First-principles data

At the r2SCAN+rVV10 with HSE06 band edges level, a hexagonal Mg(0001) contact on monoclinic Y2GeO5(20-1) (remark: this method failed a lab check: a barrier's change between two metals on one substrate) shows an electron barrier of 1.01 eV and a hole barrier of 4.86 eV.

According to r2SCAN+rVV10 with HSE06 band edges, a cubic Pt(110) contact on cubic VFeSb(110) (remark: this method failed a lab check: a barrier's change between two metals on one substrate) has an electron barrier of 0.882 eV and a hole barrier of 0.563 eV.